Calculated properties

HSE06 predicts that Sm2TmIn3Te6 [C2/m] (remark: 4f levels left out) has a theoretical smallest valence-to-conduction band separation at the same k-point of 0.93 eV.

r2SCAN gives Mn4Pt15Zn [P4/mmm] a 3d-projected local density of states at the Fermi level per eV per manganese atom of 0.23, a 5d-projected local density of states at the Fermi level per eV per platinum atom of 0.80 and a 3d-projected local density of states at the Fermi level per eV per zinc atom of 0.012.

r2SCAN+rVV10 shifted to the HSE06 gap gives RhCdRbBr₆ [P312] a photon energy at which the direct absorption coefficient reaches 1 μm⁻¹ of 3.21 eV, a theoretical energy difference ΔE (absorption onset minus band gap) of 0.05 eV, a photon energy at which the direct absorption coefficient reaches 10 μm⁻¹ of 3.31 eV, an α at 589 nm (direct transitions only) of 0.00 per μm and an ideal solar conversion efficiency of a 0.5 micron thick PV cell without phonon-assisted absorption of 2.7 %.

r2SCAN+rVV10 shifted to the HSE06 gap predicts that C₃H₁₀I₃NO₃Pb [C2] has a refractive index in the long-wavelength limit of 2.04, an ion-clamped dielectric constant of 4.18, a 589 nm refractive index of 2.19, a Δn(λ → ∞) of 0.145, a birefringence (λ = 589 nm) of 0.300 and an Abbe number V_d of 6.9.

r2SCAN+rVV10 gives C₁₆H₁₄CoN₄O₂S₂ [P-1] an EFG tensor eigenvalue V_zz for Co of 11.9 ×10²¹ V/m², an asymmetry parameter η of the Co EFG tensor of 0.69, an absolute value of the nuclear quadrupole coupling constant of cobalt of 121 MHz, a maximum cobalt nuclear quadrupole resonance (NQR) frequency of 24.6 MHz, an EFG tensor eigenvalue V_zz for O of -18.6 ×10²¹ V/m² and an asymmetry parameter η of the O EFG tensor of 0.34.

r2SCAN gives GaRu₃W₂ [P4/mmm] a mean Bader charge on tungsten atoms of 0.71 e, a mean Bader charge on ruthenium atoms of -0.63 e and a mean Bader charge on gallium atoms of 0.47 e.

r2SCAN gives Ti6Al2O [Fm-3m] a shear modulus μ of 63.2 GPa, an E-modulus of 165 GPa, a Poisson's ratio of 0.31, a crystallographic density D_x of 4.40 g/cm³, a modulus of hydrostatic compression of 143 GPa and an elastic anisotropy index Aᵁ of 2.8.

r2SCAN predicts that Np2PH2Te [P-3m1] has a volume per atom of 18.1 Å^3/atom.

r2SCAN+rVV10 gives Y₄Te₇ [P-42m] a 4d-projected local density of states at the Fermi level per eV per yttrium atom of 0.17, a 5s-projected local density of states at the Fermi level per eV per tellurium atom of 0.006 and a 5p-projected local density of states at the Fermi level per eV per tellurium atom of 0.094.

r2SCAN gives Al₃MgSr₂ [R-3m] an electronic density of states at the Fermi level N(E_F) of 0.52 per eV per atom.

r2SCAN gives AgPtPd₂ [Cmmm] an unscreened Drude plasma energy of 6.40 eV, an unscreened plasma energy (minimum over polarisation directions) of 5.80 eV, a negative of the ratio of the real to the imaginary part of the permittivity at 633 nm of 0.87, a solar energy absorption of an opaque layer of 26 %, a VLT (10 nm film) of 28 % and an average interband dielectric loss factor ε″ over the 800–2500 nm band of 39.

GW (G0W0 from r2SCAN) predicts that La2(CN2)3 [C2/m] has a theoretical smallest valence-to-conduction band separation at the same k-point of 4.62 eV, a quasiparticle renormalization factor Z at the VBM of 0.77, a quasiparticle residue at the bottom of the conduction band of 0.82, a bandgap calculated with spin–orbit coupling (SOC) of 4.57 eV and a theoretical lowest direct bandgap including spin-orbit interaction of 4.62 eV.

r2SCAN gives AlZn₃V₃ [P6₃/m] an absolute value of the nuclear quadrupole coupling constant of zinc of 12.1 MHz, a maximum zinc nuclear quadrupole resonance (NQR) frequency of 3.60 MHz, an EFG tensor eigenvalue V_zz for Al of -2.53 ×10²¹ V/m², an asymmetry parameter η of the Al EFG tensor of 0.27, an absolute value of the nuclear quadrupole coupling constant of aluminum of 8.97 MHz and a maximum aluminum nuclear quadrupole resonance (NQR) frequency of 2.65 MHz.

r2SCAN gives ordered VW₀.₅Mo₁.₅ [Cmmm] a reflectivity at 450 nm of 57 %, a reflectivity at 550 nm of 58 %, a reflectivity at 633 nm of 59 % and a reflectivity at 650 nm of 60 %.

r2SCAN predicts that SnGaLaGe [Pmmm] has a real dielectric function ε_1(633 nm) of -20 and an Im(ε) at 633 nm of 22.

r2SCAN gives PrAs2 [P21/c] a valence-band separation E_v1 − E_v2 of 0.66 eV.

r2SCAN+rVV10 gives V₂AuTe₆ [C2/m] an Au 5d orbital occupancy per atom of 9.6, a centroid of the occupied Au 5d PDOS (E_F = 0) of -4.24 eV, a V 3d orbital occupancy per atom of 3.9, a centroid of the occupied V 3d PDOS (E_F = 0) of -1.37 eV, a Te 5s orbital occupancy per atom of 1.9 and a centroid of the occupied Te 5s PDOS (E_F = 0) of -11.18 eV.

r2SCAN predicts that Sn₂Pd₄Sr₃As₂ [P-3m1] has a 4d-projected local density of states at the Fermi level per eV per strontium atom of 0.13, a 4d-projected local density of states at the Fermi level per eV per palladium atom of 0.18, a 5s-projected local density of states at the Fermi level per eV per tin atom of 0.028, a 5p-projected local density of states at the Fermi level per eV per tin atom of 0.42, a 4s-projected local density of states at the Fermi level per eV per arsenic atom of 0.014 and a 4p-projected local density of states at the Fermi level per eV per arsenic atom of 0.32.

r2SCAN predicts that GaAuAgMg [F-43m] has an Ag 4d orbital occupancy per atom of 9.8, a centroid of the occupied Ag 4d PDOS (E_F = 0) of -5.68 eV, an Au 5d orbital occupancy per atom of 9.7, a centroid of the occupied Au 5d PDOS (E_F = 0) of -5.37 eV, a Ga 4s orbital occupancy per atom of 1.5 and a centroid of the occupied Ga 4s PDOS (E_F = 0) of -6.76 eV.

r2SCAN gives Nb5Mo4Zn [P4/mmm] an electronic density of states at the Fermi level N(E_F) of 0.53 per eV per atom.

r2SCAN predicts that InPd₃Sr₂ [P6₃/mmc] has a reflectivity at 450 nm of 52 %, a reflectivity at 550 nm of 47 %, a reflectivity at 633 nm of 55 % and a reflectivity at 650 nm of 57 %.

r2SCAN+U gives Rb2NaWF6 [Fm-3m] a nearest-neighbour bond length d(W–F) of 2.07 angstrom, a nearest-neighbour bond length d(Na–F) of 2.24 angstrom and a nearest-neighbour bond length d(Rb–F) of 3.05 angstrom.

r2SCAN+rVV10 gives Ca2SeBr2 [P-3m1] an in-plane electron effective mass m*_ab of 0.52 m_e and a m_e*[001] of 1.1 m_e.

r2SCAN predicts that Au₂La₃Si₄ [C2/m] has a formation enthalpy of -0.92 eV/atom.